Computed values

When ZnSe (F-43m) is measured, the formation enthalpy is -163 kJ/mol, or -0.8447 eV/atom (298 K). With vdW-DF3-opt2, we obtain for zinc monoselenide (No. 87) a formation energy of -0.51 eV/atom.
Calculations on GaAlP2 (R3m) with mBEEF yield a formation energy of -0.62 eV/atom.
With TM, we obtain for W2O2IBr3 (No. 1) (remark: doubtful: it includes the strain energy of another functional's geometry) a formation energy of -1.09 eV/atom.
Calculations on CdZn4S4Te (R3m) with PET-MAD-S 1.6+D3(BJ) (machine-learned potential) yield a formation energy of -0.86 eV/atom.
With PBEsol, we obtain for LuWN3 (No. 6) a formation energy of -1.04 eV/atom.
Calculations on Au2MgSiSe2Te2 (No. 5) with PBEsol yield a formation energy of -0.29 eV/atom.
With PBEsol, we obtain for Ta4CuAl3 (No. 156) a formation energy of 0.04 eV/atom.
Calculations on Mg4SbPN6 (No. 8) with rVV10 (remark: doubtful: it includes the strain energy of another functional's geometry) yield a formation energy of -0.74 eV/atom.
Calculations on MoGeSi (F222) with TM yield a formation energy of -0.40 eV/atom.
Calculations on ZrVNi2Ge4 (No. 99) with r2SCAN+rVV10 yield a formation energy of -0.42 eV/atom.
With WC, we obtain for Li6SbO5I (No. 216) a formation energy of -1.83 eV/atom.
With PBEsol, we obtain for BaCa3Al8 (No. 156) a formation energy of -0.29 eV/atom.
With RPA@r2SCAN, we obtain for ScSH (No. 187) a formation energy of -1.59 eV/atom.
Calculations on Ta2WMo2C5 (P3m1) with PET-OMat-S (machine-learned potential) yield a formation energy of -0.23 eV/atom.
Calculations on HfSiC2 (No. 186) with PBEsol yield a formation energy of -0.06 eV/atom.
With rSCAN, we obtain for WSn3S3Se5 (P3m1) (remark: doubtful: it includes the strain energy of another functional's geometry) a formation energy of -0.36 eV/atom.
Calculations on Pb4Cd2Se3Te3 (Cm) with SevenNet-l3i5 (machine-learned potential) yield a formation energy of -0.44 eV/atom.
Calculations on SrZrSb (No. 139) with PBEsol yield a formation energy of -0.74 eV/atom.
With r2SCAN, we obtain for ZrTi2Pt3Si3 (No. 156) a formation energy of -1.08 eV/atom.
With HSE06, we obtain for Co4SiGe (Imma) (remark: doubtful) a formation energy of -0.14 eV/atom.
With HSE06, we obtain for Ta4NbWC3 (No. 156) a formation energy of -0.65 eV/atom.
Calculations on tetragonal antiperovskite Li2HOCl with rVV10 yield a formation energy of -1.81 eV/atom.
With LDA, we obtain for In3B2As5 (No. 44) a formation energy of 0.07 eV/atom.
Calculations on HfZrRe4 (F-43m) with r2SCAN yield a formation energy of -0.38 eV/atom.
With MACE-MPA-0+D3(BJ) (machine-learned potential), we obtain for GaAlTe3 (No. 36) a formation energy of -0.33 eV/atom.
With PET-OMat-S (machine-learned potential), we obtain for Gd3CoSn (No. 221) a formation energy of -0.34 eV/atom.
With r2SCAN, we obtain for CoPtCu (No. 129) a formation energy of -0.10 eV/atom.
Calculations on Sc2MoAl5 (No. 107) with r2SCAN yield a formation energy of -0.37 eV/atom.
Calculations on Mg4PdCu (No. 97) with BLYP yield a formation energy of -0.41 eV/atom.
Calculations on ZnIn2SeS3 (Cm) with PBEsol yield a formation energy of -0.63 eV/atom.
With WC, we obtain for CsRbTe (F-43m) a formation energy of -1.17 eV/atom.
Calculations on Au3TlTiS4 (No. 215) with PET-OMat-S (machine-learned potential) yield a formation energy of -0.44 eV/atom.